{"formula": "Sn2PbZrO6", "sg": "Fm-3m", "xc": "HSE06@PBE", "calculated band gap Eg [eV]": 2.86}